Calculated properties

PBE+U predicts that orthorhombic GdMo₂Os₄Fe₆ in Immm, No. 71 has an enthalpy of formation of 0.05 eV atom⁻¹. MACE-MPA-0 (machine-learned potential) predicts that Co5Ge2Si3 in C2/m has a volume per atom of 11.2 Å^3/atom. DFT (PBE) gives trigonal CoZnO₂ in P3m1, No. 156 (remark: not the ground state) a net spin moment of 0.75 μB/atom. DFT (PBEsol) gives a sheet of BO2N (-0.5% uniaxial strain in its plane, at right angles to a shortest lattice vector) a lowest ω_opt(Γ) (< 0 if imaginary) of 209.3 1/cm. DFT (PBE) gives ZrTe2 in P-3m1 (remark: doubtful) an avg. Fermi velocity vF of 5.308 10⁵ m/s. DFT (LDA) predicts that tetragonal MnFePd₆ in P4/mmm, No. 123 (constrained to the MnFeNi₆ lattice) has a net spin moment of 0.96 μB/atom. HSE06@PBE predicts that cubic CsTlF₃ in Fm3̄m, No. 225 ((001) biaxial strain, ε∥ = +2%, ε⊥ = 0) has a calculated band gap of 2.94 eV. rev-vdW-DF2 predicts that triclinic H₁₂CuSiN₂O₆ in P1̄, No. 2 has a direction-averaged hole mass mh (harmonic mean) of 2.130 m0 and a largest local spin magnetic moment μ_spin of 0.574 μ_B. DFT (PBEsol) gives tetragonal Pb₂BiVO₆ in P4/mmm, No. 123 (remark: not the ground state) a net spin moment of 0.10 μB/atom. PBE+U gives orthorhombic Li₂MnNiF₇ in Imma, No. 74 a net spin moment of 0.55 μB/atom. DFT (PBE) predicts that rhombohedral Mg₅S₂Se₂Te in R3m, No. 160 has a density of 2.937 g cm⁻³, an average nearest-neighbor distance ⟨dNN⟩ of 2.541 Å, an a-axis length of 4.220 Å, a unit-cell parameter c of 51.83 Å and an average distance from the Mg site to its 4 nearest neighbors of 2.591 Å. rVV10 gives tetragonal CuI₂ in P4₂/nmc, No. 137 a DOS within ~0.2 eV of EF of 1.098 states/eV per atom, a Hill shear modulus of 6.99 GPa, a Young's modulus (Voigt–Reuss–Hill average) of 19.03 GPa, an elastic modulus C11 of 38.03 GPa, an elastic modulus C12 of 17.44 GPa and an elastic modulus C13 of 18.66 GPa.